{"formula": "Fe2ScCP", "sg": "Cmcm", "case": "neutral Fe-on-P antisite, 30-atom cell, from the pure elements", "xc": "LDA", "remark": "doubtful: it includes the strain energy of another functional's geometry", "ΔEf [eV]": 3.5}
{"formula": "Y8Sb3PTe4", "sg": "R-3m", "case": "neutral Y vacancy (next to 3 Sb and 3 Te), 32-atom cell, from the pure elements", "xc": "r2SCAN", "ΔEf [eV]": 1.9}
{"formula": "ZnCd3Se4 (zinc cadmium selenide)", "sg": "P-43m", "case": "neutral Cd-on-Zn antisite, 32-atom cell, from the pure elements", "xc": "PBEsol", "ΔEf [eV]": 0.2}
{"formula": "Bi2Pd intermetallic", "sg": "Pa-3", "case": "neutral Bi vacancy, 24-atom cell, Bi-rich", "xc": "PBEsol", "ΔEf [eV]": 1.7}